Simulation summary

AgCdGaTe$_3$ (Cm) by r²SCAN => band edge's slope at 300 K (valence edge at a fixed lattice) -0.01 meV/K, band edge's zero point shift (valence edge at a fixed lattice) 10 meV, band edge's shift at 300 K (valence edge at a fixed lattice) 5 meV